Calculated properties

When Gd3LuGe4O14 [R-3m] is calculated with r2SCAN, with HSE06's ε∞, the static k value is 19.6.
When InAlSb2 [Pna21] is calculated with r2SCAN+rVV10, the static k value is 13.2.